Computed values

PBE0-D3(BJ)//ωB97X-D3(BJ) gives the reactant complex of the gas-phase abstraction MoH2(EtCp)2 + OH → MoH2(cyclo[C(CH2CH2)CHCHCHCH])(EtCp) + H2O (multiplicity: doublet) (remark: not checked against measurements) an enthalpy at 298 K relative to the separated reactants of -132.3 kJ/mol.